RPBE predicts that Al diffusing along the Σ11 (113)[1-10] STGB of fcc Ir (remark: the same calculation in r2SCAN missed its lab check) has a solute segregation energy from the preferred site in bulk iridium (negative for binding) of -0.20 eV.